gaseous Hf(NMe2)3(O2CH) (name: tris(dimethylamido)(formato)hafnium) was studied in binary-encounter-Bethe (BEB) theory on Hartree-Fock orbitals with an ωB97M-V threshold (remark: not checked against measurements), where its total cross section for ionization by electron impact at 50 eV equals 28.7 Å², its total cross section for ionization by electron impact at 70 eV equals 31.1 Å², its total cross section for ionization by electron impact at 100 eV equals 30.8 Å², its total cross section for ionization by electron impact at 200 eV equals 25.0 Å², its total cross section for ionization by electron impact at 500 eV equals 14.9 Å² and its total cross section for ionization by electron impact at 1000 eV equals 9.12 Å².